Calculated properties

reaction [MoO(OH)$_{3}$(H$_{2}$O)] + C$_{4}$H$_{6}$O$_{6}$ ⇌ [MoO(C$_{4}$H$_{4}$O$_{6}$)(OH)(H$_{2}$O)$_{2}$] + H$_{2}$O in aqueous solution, ligand, in any protonation state: L-tartrate by ωB97M-V/SMD//B3LYP-D4 with no outer waters (remark: not checked against measurements, and ωB97M-V/SMD's mean absolute error on binding constants is 9.3 log units) → logarithm of the equilibrium constant (log_10 K) at 25 °C 4.0, Δ$_{r}$G° at 25 °C -23.0 kJ mol⁻¹
reaction [Hf(OH)$_{4}$(H$_{2}$O)$_{2}$] + C$_{4}$H$_{7}$NO$_{4}$ ⇌ [Hf(C$_{4}$H$_{6}$NO$_{4}$)(OH)$_{3}$(H$_{2}$O)$_{2}$] + H$_{2}$O in aqueous solution, ligand, in any protonation state: L-aspartate by LC-ωPBE-D3(BJ)/SMD//B3LYP-D4 with no outer waters (remark: not checked against measurements, and ωB97M-V/SMD's mean absolute error on binding constants is 9.3 log units) → logarithm of the equilibrium constant (log_10 K) at 25 °C 8.0
the aqueous equilibrium [Hf(OH)2(H2O)6]²⁺ + C6H6O ⇌ [Hf(C6H5O)(OH)(H2O)6]²⁺ + H2O, ligand, in any protonation state: phenolate by r²SCAN-D4/SMD//B3LYP-D4 with no outer waters (remark: not checked against measurements, and ωB97M-V/SMD's mean absolute error on binding constants is 9.3 log units) → logarithm of the equilibrium constant (log_10 K) at 25 °C 0.5
reaction [As(C$_{2}$H$_{4}$NO$_{2}$)(OH)$_{2}$] + C$_{2}$H$_{5}$NO$_{2}$ ⇌ [As(C$_{2}$H$_{4}$NO$_{2}$)$_{2}$(OH)] + H$_{2}$O in aqueous solution, ligand, in any protonation state: glycinate by PBE0-D3(BJ)/SMD//B3LYP-D4 with 12 explicit outer waters (remark: not checked against measurements, and ωB97M-V/SMD's mean absolute error on binding constants is 2.5 log units; a species may have a lower form) → logarithm of the equilibrium constant (log_10 K) at 25 °C -6.6
reaction [Ru(OH)$_{4}$(H$_{2}$O)$_{2}$] + C$_{2}$H$_{4}$O$_{2}$ ⇌ [Ru(C$_{2}$H$_{3}$O$_{2}$)(OH)$_{3}$(H$_{2}$O)$_{2}$] + H$_{2}$O in aqueous solution, ligand, in any protonation state: acetate by LC-ωPBE-D3(BJ)/SMD//B3LYP-D4 with no outer waters (remark: not checked against measurements, and ωB97M-V/SMD's mean absolute error on binding constants is 9.3 log units) → logarithm of the equilibrium constant (log_10 K) at 25 °C 4.8
reaction [Pt(OH)$_{4}$(H$_{2}$O)$_{2}$] + C$_{6}$H$_{5}$N$_{3}$ ⇌ [Pt(C$_{6}$H$_{5}$N$_{3}$)(OH)$_{4}$(H$_{2}$O)] + H$_{2}$O in aqueous solution, ligand, in any protonation state: benzotriazole by PBE0-D3(BJ)/SMD//B3LYP-D4 with no outer waters (remark: not checked against measurements, and ωB97M-V/SMD's mean absolute error on binding constants is 9.3 log units) → logarithm of the equilibrium constant (log_10 K) at 25 °C 7.4
uptake of one C$_{6}$H$_{6}$O$_{3}$ molecule by [TaO(OH)$_{3}$(H$_{2}$O)$_{2}$](aq) to produce [Ta(C$_{6}$H$_{5}$O$_{3}$)(OH)$_{4}$](aq) with loss of 2 H$_{2}$O, ligand, in any protonation state: maltolate by r²SCAN-D4/SMD//B3LYP-D4 with 12 explicit outer waters (remark: not checked against measurements, and ωB97M-V/SMD's mean absolute error on binding constants is 2.5 log units) → logarithm of the equilibrium constant (log_10 K) at 25 °C 7.4
the aqueous equilibrium [Zr(OH)2(H2O)6]²⁺ + C2H4O3 ⇌ [Zr(C2H3O3)(OH)(H2O)5]²⁺ + 2 H2O, ligand, in any protonation state: glycolate by r²SCAN-D4/SMD//B3LYP-D4 with no outer waters (remark: not checked against measurements, and ωB97M-V/SMD's mean absolute error on binding constants is 9.3 log units) → logarithm of the equilibrium constant (log_10 K) at 25 °C 4.3